DFT results

PBE run on La2LuAlO6 (space group Cm) finished: calculated smallest direct gap = 3.374 eV
MACE-MPA-0 (machine-learned potential) run on thorium hexaboride (ThB6) (space group Pm-3m), +0.8% biaxial strain in the (001) plane (remark: without LO-TO splitting) finished: top optical phonon = 1315 cm⁻¹
PBE run on MgCdSn2O6 (space group R3), +1% biaxial strain in the (0001) plane finished: lattice constant a = 5.510 Å, lattice constant c = 14.53 Å, density = 6.132 g/cm³, mean distance to the nearest neighbour = 2.104 Å, shortest distance from Sn to its first shell of neighbours = 2.080 Å, longest distance from Sn to its first shell of neighbours = 2.160 Å
PBEsol run on Al3P2As (space group C222) finished: calculated smallest direct gap = 1.361 eV